DFT results

According to r²SCAN, intermetallic NbCoRu₂ [P4/mmm] has a ΔEf of -0.1 eV per atom. According to r²SCAN, intermetallic Sr₂Pt₄AuSn₃ [P4̄m2] has a ΔEf of -0.8 eV per atom.